First-principles data

crystal	space group	measured	theory	remark	computed band gap [eV]
monoclinic OsTlNa<sub>2</sub>Br<sub>8</sub>	#10	-	r2SCAN+rVV10	-	0.3
PrGa3(BO3)4	R32	-	HSE06	4f levels left out	6.6
orthorhombic CoNiF<sub>4</sub>	#65	-	HSE06	-	4.8
trigonal YSmGeBr<sub>2</sub>	#156	-	r2SCAN+rVV10	4f levels left out	0.3
monoclinic LaCa<sub>2</sub>NaO<sub>4</sub>	#10	-	HSE06	-	4.2
monoclinic C<sub>13</sub>H<sub>10</sub>Cl<sub>2</sub>N<sub>2</sub>O	#15	-	HSE06	-	4.3
Rb2NaGeAs2	Ibam	-	HSE06	-	0.0
tetragonal In<sub>2</sub>PdMg<sub>2</sub>	#141	-	r2SCAN	-	0.0
tetragonal TlCs<sub>4</sub>I<sub>5</sub>	#79	-	r2SCAN+rVV10	-	3.9
triclinic C<sub>12</sub>H<sub>8</sub>Br<sub>2</sub>HgN<sub>4</sub>	#2	-	r2SCAN+rVV10	-	3.3
2MC-Sb<sub>5</sub>O<sub>7</sub>I	-	optical gap = 3.3 eV (2MC, single crystal, 298 K, optical absorption edge)	HSE06	-	3.6
Cs3PdS2	R-3c	-	HSE06	-	1.2
L10 CdPt	-	-	r2SCAN	-	0.0
orthorhombic SnFeMg<sub>14</sub>	#38	-	r2SCAN	-	0.0
orthorhombic SnBi<sub>2</sub>AgS<sub>5</sub>	#36	-	HSE06	-	0.0
BaLaON	R3m	-	HSE06	-	1.9